Simulation summary

According to r2SCAN+rVV10 with HSE06 band edges, a cubic BaMoO3(110)/cubic Li3Sb(110) Schottky contact (remark: this method failed a lab check: a barrier's change between two metals on one substrate) has a Schottky barrier height for electrons of 0.881 eV and a Schottky barrier height for holes of 0.147 eV.

At the r2SCAN+rVV10 with HSE06 band edges level, a cubic Pt(100)/tetragonal ZrO2(001) Schottky contact, coincidence cell 2 (remark: this method failed a lab check: a barrier's change between two metals on one substrate) shows a Schottky barrier height for electrons of 2.03 eV and a Schottky barrier height for holes of 3.66 eV.

At the r2SCAN+rVV10 with HSE06 band edges level, a hexagonal LaGa2(10-11)/cubic NaF(100) Schottky contact (remark: this method failed a lab check: a barrier's change between two metals on one substrate) shows a Schottky barrier height for electrons of 2.30 eV and a Schottky barrier height for holes of 6.54 eV.

According to r2SCAN+rVV10 with HSE06 band edges, 1L-Sb2Te3 in contact with TiS2 (remark: this method failed a lab check: a barrier's change between two contacts, against spectra) has a Schottky barrier height for electrons of 0.562 eV and a Schottky barrier height for holes of 0.172 eV.

According to r2SCAN+rVV10 with HSE06 band edges, a tetragonal In(001)/tetragonal HfO2(001) Schottky contact (remark: this method failed a lab check: a barrier's change between two metals on one substrate) has a Schottky barrier height for electrons of 1.10 eV and a Schottky barrier height for holes of 5.21 eV.

At the r2SCAN+rVV10 with HSE06 band edges level, a hexagonal Ho(10-10)/cubic MgO(100) Schottky contact, coincidence cell 2 (remark: this method failed a lab check: a barrier's change between two metals on one substrate; 4f levels left out) shows a Schottky barrier height for electrons of 1.82 eV and a Schottky barrier height for holes of 4.88 eV.

According to r2SCAN+rVV10 with HSE06 band edges, a trigonal Ta2N(10-10)/orthorhombic FeP2(010) Schottky contact (remark: this method failed a lab check: a barrier's change between two metals on one substrate) has a Schottky barrier height for electrons of 0.296 eV and a Schottky barrier height for holes of 1.32 eV.

According to r2SCAN+rVV10 with HSE06 band edges, a cubic TiN(100)/cubic Ge(100) Schottky contact (remark: this method failed a lab check: a barrier's change between two metals on one substrate) has a Schottky barrier height for electrons of 0.898 eV and a Schottky barrier height for holes of -0.227 eV. Experimentally, TiN on Ge has a Schottky barrier for electrons of 0.18 eV (n-type, sputtered, annealed at 350 C, 1 nm Ti-Ge-N interlayer) and a Schottky barrier for holes of 0.5 eV (p-type, sputtered, annealed at 350 C, 1 nm Ti-Ge-N interlayer).

At the r2SCAN+rVV10 with HSE06 band edges level, a cubic Au(100)/tetragonal HfSiO4(110) Schottky contact (remark: this method failed a lab check: a barrier's change between two metals on one substrate) shows a Schottky barrier height for electrons of 2.39 eV and a Schottky barrier height for holes of 4.90 eV.

At the r2SCAN+rVV10 with HSE06 band edges level, 1L-MoTe2 in contact with Cd(0001) (remark: this method failed a lab check: a barrier's change between two contacts, against spectra) shows a Schottky barrier height for electrons of 0.347 eV and a Schottky barrier height for holes of 1.03 eV.

At the r2SCAN+rVV10 with HSE06 band edges level, a cubic Pt(110)/rhombohedral CuAlO2(01-12) Schottky contact (remark: this method failed a lab check: a barrier's change between two metals on one substrate) shows a Schottky barrier height for electrons of 1.91 eV and a Schottky barrier height for holes of 1.59 eV.

According to r2SCAN+rVV10 with HSE06 band edges, the Sc(0001)/YF3(010) (β-YF3 structure) interface has a Schottky barrier height for electrons of 2.70 eV.

At the r2SCAN+rVV10 with HSE06 band edges level, an orthorhombic Pd3Te2(110)/hexagonal AlN(10-10) Schottky contact (remark: this method failed a lab check: a barrier's change between two metals on one substrate) shows a Schottky barrier height for electrons of 3.26 eV and a Schottky barrier height for holes of 2.39 eV.

At the r2SCAN+rVV10 with HSE06 band edges level, the Sn(100)/SrSnO3(001) (orthorhombic perovskite structure) interface shows a Schottky barrier height for electrons of 0.418 eV.

At the r2SCAN+rVV10 with HSE06 band edges level, the CuPd(110)/HfO2(210) (polar orthorhombic hafnia structure) interface shows a Schottky barrier height for electrons of 3.08 eV.

At the r2SCAN+rVV10 with HSE06 band edges level, an orthorhombic Ga(001)/trigonal MgI2(01-11) Schottky contact (remark: this method failed a lab check: a barrier's change between two metals on one substrate) shows a Schottky barrier height for electrons of 2.04 eV and a Schottky barrier height for holes of 2.10 eV.